revTPSS run on Hf4Sb3AsBi4 in I4mm (remark: doubtful: it includes the strain energy of another functional's geometry) finished: excess enthalpy over a mechanical mixture of P4/nmm HfAsBi and P4/nmm HfSbBi = 20.29 meV/atom